an isolated pair of neutral C and Ag atoms, lowest electronic state found, relative to the separate atoms | scalar-relativistic MP2 (remark: not checked against measurements) | E_int at R = 0.15 Å: 9285.4 eV | E_int at R = 0.2 Å: 5470.3 eV | E_int at R = 0.25 Å: 3437.8 eV | E_int at R = 0.3 Å: 2248.5 eV | E_int at R = 0.35 Å: 1531.5 eV | E_int at R = 0.4 Å: 1084.9 eV
the reaction Ni(dmap)* + H* → Ni* + Hdmap* on Ni-terminated δ-Ni2Si(100) (axes b < a < c), Hdmap: 1-dimethylamino-2-propanol, dmap: 1-dimethylamino-2-propoxide | r2SCAN+rVV10//rev-vdW-DF2 (remark: the same calculation in rev-vdW-DF2 missed its lab check; the saddle is only one stage's, and another may be higher; DFT didn't follow the whole path) | activation energy relative to the separately adsorbed reactants: 1.34 eV
antiparallel-stacked SnSe2 bilayer (interlayer sliding, AbC AcB → AbC BaC), with +2% biaxial strain applied, stacking notation starts at the bottom, capitals mark anions | LDA (remark: not checked against measurements) | shear domain wall energy γDW from the Frenkel-Kontorova model: 0.945 eV/nm | tensile domain wall energy (Frenkel-Kontorova model): 1.513 eV/nm | tensile domain wall thickness in the FK model: 3.80 nm
dissociative electron attachment to gas-phase CF3OH yielding CF3O⁻ + H, parent molecule: trifluoromethanol | r2SCAN-D4//ωB97X-D3(BJ) (remark: not checked against measurements) | thermochemical threshold Eth(0 K): 0.45 eV
gaseous Hf(NH2)(NMe2), name: amido(dimethylamido)hafnium | binary-encounter-Bethe (BEB) theory on Hartree-Fock orbitals with an ωB97M-V threshold (remark: not checked against measurements; Hartree-Fock's electronic state may differ from DFT's) | peak total electron-impact ionisation cross-section: 15.9 Å² | electron kinetic energy at the ionisation cross-section peak (E_peak): 67 eV
α-cristobalite SiO2(101) slab with single (Q3) silanols at a coverage of 4.9 nm⁻², N atom (in a molecule with no bond to the surface; bonded to H, C and Si; accepting an H bond from O, donating an H bond to O; one of 2 alike) of intact adsorbed SiH2(NHtBu)2, areal coverage of 0.61 per square nanometer | HSE06 ΔSCF on r2SCAN+rVV10 geometries (remark: its lab check passed, but had no case like this) | N 1s core ionization energy (relative to the vacuum level of the surface with no adsorbate, calibrated using one experimental peak): 404.19 eV
bare (100) face of TiN, full inhibitor layer of butanethiol (bound by BuSH → C4H9S* + ½ H2), surface cell area 1.78 nm², 5.6 molecules nm⁻² | RPBE//r2SCAN+rVV10 (remark: r2SCAN+rVV10 missed its lab check on layers' densities and losses; its electronic state is in doubt) | mean reaction energy per molecule: 0.09 eV | reaction energy of putting back the most weakly held molecule: 1.21 eV
carbon segregated at the Ru(0001)∥Ta-terminated WC-type TaN(0001) coincidence interface, 1 solute per 1.01 nm², 16:13 surface unit cell match, twist angle 13.9°, TaN strain 2.2% and 2.2% | GGA-PBEsol (remark: not checked against measurements; an idealized interface, with no sites tried inside the TaN) | impurity segregation energy at the preferred site with respect to an interstitial position in bulk Ru (negative = exothermic): -2.26 eV